DFT results

h-BN (No. 194) | r2SCAN+rVV10 | B–N nearest-neighbor distance: 1.44 Å